{"compound": "Ti12FeCo3", "space_group": "C2/m, monoclinic", "system": "ε_biax = -2% in the (001) plane", "method": "r2SCAN", "maximum first-shell bond length around iron [Å]": 2.727, "ε_⊥ (normal to the (001) plane) [%]": 1.903}
{"compound": "C14H10Br4FeS9", "space_group": "P-1, triclinic", "method": "rVV10", "maximum first-shell bond length around iron [Å]": 2.373}
{"compound": "Fe5Co2Ni", "space_group": "Cmm2, orthorhombic", "method": "PBEsol", "maximum first-shell bond length around iron [Å]": 2.437}
{"compound": "Hf2FeCo6", "space_group": "C2/m, monoclinic", "system": "ε_biax = +2% in the (010) plane", "method": "PBEsol", "maximum first-shell bond length around iron [Å]": 2.467, "ε_⊥ (normal to the (010) plane) [%]": -1.833}
{"compound": "FeCo4Cu3", "space_group": "Pmmm, orthorhombic", "system": "ε_biax = +2% in the (100) plane", "method": "PBEsol", "maximum first-shell bond length around iron [Å]": 2.535, "ε_⊥ (normal to the (100) plane) [%]": -2.790}
{"compound": "Fe3CoPt2Ni2", "space_group": "Pmmm, orthorhombic", "system": "uniaxial strain ε = +1.5% along [100]", "method": "PBEsol", "maximum first-shell bond length around iron [Å]": 2.603, "mean transverse normal strain [%]": -0.539}
{"compound": "PrFeSiGe", "space_group": "Amm2", "system": "-3% uniaxial strain along [001]", "method": "PBEsol", "maximum first-shell bond length around iron [Å]": 2.318, "mean transverse normal strain [%]": 0.769}
{"compound": "CaFeSi2", "space_group": "Cmcm, orthorhombic", "system": "under 5 GPa pressure", "method": "PBEsol", "maximum first-shell bond length around iron [Å]": 2.314, "change in cell volume [%]": -4.705}
{"compound": "C14H8Fe2N6O4S4", "space_group": "P-1, triclinic", "system": "under 4 GPa pressure", "method": "HSE06+D3", "maximum first-shell bond length around iron [Å]": 1.753, "change in cell volume [%]": -18.32}
{"compound": "FeNi5", "space_group": "Cmmm", "system": "+4.5% uniaxial strain along [001]", "method": "PBEsol", "maximum first-shell bond length around iron [Å]": 2.502, "mean transverse normal strain [%]": -1.458}
{"compound": "Fe2Pd3Pt2Ni", "space_group": "Amm2, orthorhombic", "method": "PBEsol", "maximum first-shell bond length around iron [Å]": 2.827}